Formula, Space group, Case, Functional, Bader charge of the Ti atom (defect charge +1) [e], Bader charge of the Ti atom (defect charge 0) [e], Bader charge of the Ti atom (defect charge -1) [e]
Al2SbAs, P-4m2, "Ti on Al's site, an ordered alloy", r2SCAN+rVV10, 1.46, 1.38, 1.21